Calculated properties

Q: What does r²SCAN+rVV10 give for CsKSiTe2S (P-1, No. 2)?
A: The distance between the nearest silicon and sulfur atoms is 2.20 Å, the distance between the nearest silicon and tellurium atoms is 2.46 Å, the distance between the nearest potassium and sulfur atoms is 3.28 Å and the distance between the nearest cesium and sulfur atoms is 3.67 Å.